Simulation summary

Q: What does RPBE//rev-vdW-DF2 give for the loss of one O atom from adsorbed HCHO to the Mo(110) surface, leaving CH2* and O*, at a C6H6 precoverage of 1.7 per nm² (surface cell area 1.75 nm²) (remark: the clean surface's cell may differ in width)?
A: The TS energy shift, covered minus clean surface, gas-referenced is 0.24 eV.

Q: What does rev-vdW-DF2 give for an ordered monolayer of the aminosilane C11H19NSi (O-H* + R-SiMe2(NMe2) → O-SiMe2R* + HNMe2, R = benzyl) on 4H-SiC(0001):OH, with a 1:1 ratio of OH to top-layer Si atoms (areal density 2.04 nm⁻², 1-molecule supercell) (remark: this kind of calculation missed its lab check; on the hexagonally stacked one of this polytype's two terraces; such changes were mostly too negative; the uncoated slab has two close forms, which differ in work function)?
A: The work function shift ΔΦ on coating (vacuum-level step, excluding band bending) is 0.27 eV.

Q: What does HSE06 hybrid DFT give for N on O's site next to interstitial Na in α-quartz SiO2 (P3221) (charge +1, spin 1/2, about C1 symmetry, nucleus: O with 2 Si at 1.60 to 1.61 Å, 2.69 Å from the atom with the most spin)?
A: The principal component of A(¹⁷O) with the smallest absolute value is 1.08 MHz, the ¹⁷O A-tensor eigenvalue of intermediate magnitude is 1.28 MHz, the largest-magnitude principal value of the ¹⁷O hyperfine tensor is -10.3 MHz and the core-polarisation term of the isotropic ¹⁷O HFCC is 2.84 MHz.

Q: What does ωB97X-D3(BJ) give for the saddle point on the gas-phase oxygen-transfer path from Co(CH2CHCH2)(CO)2 + N2O to CoO(CH2CHCH2)(CO)2 + N2 (triplet channel)?
A: The breaking N–O bond length is 1.58 Å, the MBO(N–O) for the breaking bond is 0.70, the Co-O distance (forming bond) is 2.01 Å and the Mayer bond order of the incipient Co···O bond is 0.60.

Q: What does HSE06 hybrid DFT give for Al on Mg's site next to Sc on Mg's site in MgO (Fm-3m) (charge +1, spin 1/2, about C2v symmetry, nucleus: Al with 6 O at 1.93 to 1.99 Å, part of the defect, 3.02 Å from the atom with the most spin) (remark: the isotropic part lacks core polarization)?
A: The smallest-magnitude principal component of A(²⁷Al) is 65.4 MHz, the principal ²⁷Al hyperfine coupling of second-largest magnitude is 66.1 MHz and the largest-magnitude principal value of the ²⁷Al hyperfine tensor is 67.5 MHz.

Q: What does r²SCAN on HSE06 geometries give for the boron-magnesium pair (BSi–MgSi) in β-silicon nitride (charge 0, spin 1/2, about C1 symmetry, nucleus: Si with 4 N at 1.70 to 1.85 Å, 1.85 Å from the atom with the most spin)?
A: The spin density integrated over the atom's Voronoi cell is -0.005 electrons.

Task: estimate the r2SCAN meta-GGA result for a Zn atom (bonded to 4 O; 2.54 Å from the defect) at interstitial H (charge -1; as a hydroxyl; nearest metals Ga at 2.4 Å, Ga at 2.5 Å, Zn at 2.5 Å, In at 2.7 Å and In at 2.7 Å) in amorphous indium gallium zinc oxide with an atomic ratio of In:Ga:Zn = 3:2:1 (remark: not checked against measurements; a learned potential made the glass; it may ionize in a larger cell; metals trap two of the electrons, and in HSE06 such forms are almost never as stable as charge +1; without the cell's charged background, about 0.2 eV higher per unit of positive charge; with the core hole its sign may differ).
Answer: initial-state ΔBE(Zn 1s) vs. the Zn mean in the defect-free film -0.09 eV and initial-state contribution to the Zn 1s binding energy shift, referenced to the same atom with no defect present 0.64 eV

Task: estimate the HSE06 ΔSCF on r²SCAN+rVV10 geometries result for a surface Hf atom (bonded to 4 O and 2 F, and to N of the adsorbate; 0.9 Å below the adsorbate-free surface's top heavy atom; one of 2 alike) beside intact adsorbed Hf(NMe2)4 on (001) facet of monoclinic-phase HfO2, fluorinated to 7.6 bridging F per nm² (surface coverage 0.95 nm⁻²) (remark: its lab check passed, but had no case like this; one of several forms of this termination; the surface is metastable, as it has a lower form; its calibration, in a metal, may not carry over; less sure for a transition metal in a compound).
Answer: E_B(Hf 4f7/2) (adsorbate-free surface E_vac = 0, calibrated to one experimental line) 22.53 eV